r2SCAN meta-GGA predicts that tetragonal MnFeAs (space group P4/nmm) has a largest atomic moment of 3.95 μB, a magnetisation of 0.00 T and a size of the spin polarisation at Fermi level of 0.0 %. When MnFeAs (P4/nmm) is measured, the ordered moment is 3.6 μB (tetragonal, for Mn, 290 K).